[SevenNet-l3i5 (machine-learned potential)] trigonal AuCuSnBi (P3m1), neutral tin-on-copper antisite (Sn_Cu), supercell size: 36 atoms, reference: pure elements: defect formation energy = 0.51 eV
[rev-vdW-DF2] hexagonal WMoTe4 (P-6m2), neutral tellurium-on-molybdenum antisite (Te_Mo), supercell size: 24 atoms, reference: pure elements: defect formation energy = 3.22 eV
[rSCAN] open-framework silicon (Si24), neutral lattice vacancy (V_Si) (site 1 of 3), supercell size: 36 atoms, reference: pure elements (remark: doubtful: it includes the strain energy of another functional's geometry): defect formation energy = 3.81 eV
[rVV10] hexagonal WMoS2Te2 (P-6m2), neutral tellurium-on-tungsten antisite (Te_W), supercell size: 24 atoms, reference: pure elements: defect formation energy = 4.42 eV
[MACE-MPA-0 (machine-learned potential)] Sc3AlN4 (R-3m), neutral Sc vacancy (site 1 of 2), 32-atom cell, from the pure elements: defect formation energy = 8.15 eV
[PET-OMat-S (machine-learned potential)] tetragonal TaNb2Ru9 (P4/mmm), neutral niobium vacancy (V_Nb), supercell size: 24 atoms, reference: pure elements: defect formation energy = 4.07 eV
[PBE+D4] tetragonal K2Ag2SeTe (P4mm), neutral potassium self-interstitial (K_i), supercell size: 24 atoms, reference: pure elements (remark: doubtful: it includes the strain energy of another functional's geometry): defect formation energy = 1.94 eV
[r²SCAN] monoclinic ZrTiH4 (C2/m), neutral interstitial oxygen (O_i), supercell size: 24 atoms, reference: pure elements: defect formation energy = -3.07 eV